1. Li2 Mn1 Se4 Si1 (space group I-42m), biaxial ε_∥ = +0.75%, (001) plane: AM05 calculated band gap 1.3 eV
2. Ag1 Cu4 Ga1 (space group Cmmm), in the Au4AgGa lattice: r2SCAN+rVV10 density of states within about 0.2 eV of the Fermi level 0.336 states/eV per atom
3. Cu3 Ga1 Ti2 (space group Cmmm): DFT (PBEsol) volume 14 Å³ per atom
4. C6 Si2 Ta3 W1 (space group P3m1): DFT (PBEsol) density of states within about 0.4 eV of the Fermi level 0.388 states/eV per atom
5. W4Ta3Mo9 (space group Pm-3m), +1.6% biaxial strain in the (110) plane: r2SCAN meta-GGA density 13.57 g/cm³, mean distance to the nearest neighbour 2.739 Å, shortest distance from Mo to its first shell of neighbours 2.730 Å, longest distance from Mo to its first shell of neighbours 2.817 Å, strain normal to the (110) plane -1.458 %
6. ZnAuSb (space group P63mc): DFT (PBEsol) density 9.974 g/cm³, mean distance to the nearest neighbour 2.670 Å, lattice constant a 4.297 Å, lattice constant c 7.997 Å, mean distance from the Zn site to its 3 nearest neighbours 2.634 Å
7. AlB5N3P3 (space group Cm): r2SCAN meta-GGA formation energy -0.4 eV per atom
8. double perovskite Sr2CoNbO6 (space group Fm-3m): DFT-LDA calculated band gap 0.8 eV
9. Ge2 Pb1 Si5 (space group Pmm2): r2SCAN meta-GGA volume 23 Å³ per atom
10. Cl1 F3 Sn1 (space group Cmcm), at 4 gigapascals: PBE0 calculated band gap 4.5 eV
11. TaNb2MoC4 (space group P-1), P-1 order: DFT (PBEsol) shear modulus (Hill average) 210.5 GPa, Young's modulus (Hill average) 520.0 GPa, highest zone-centre vibration of the computed cell 701.1 cm⁻¹, Poisson's ratio (Hill average) 0.235, longitudinal speed of sound in a polycrystal 7.872 km/s, transverse speed of sound in a polycrystal 4.630 km/s
12. H4 O2 S1 Se1 Si2 (space group Pc), at 3 gigapascals: DFT-LDA calculated smallest direct gap 3.195 eV
13. C10H6Cl2N2S2 (space group P-1): evGW0@r2SCAN calculated band gap 4.7 eV
14. C3 Si6 Sn1 (space group R3m): r2SCAN+rVV10 density of states within about 0.2 eV of the Fermi level 0.166 states/eV per atom
15. Ag1 Cu1 O4 Pd1 (space group Imma), biaxial ε_∥ = +1%, (001) plane: MACE-MPA-0 (machine-learned potential) energy relative to the unstrained cell 0.693 meV/atom, mean in-plane stress, positive in tension 0.868 GPa
16. C12H16NiO2S8 (space group P-1), at 4 gigapascals: DFT-LDA hole mass (harmonic mean over directions) 1.273 m_e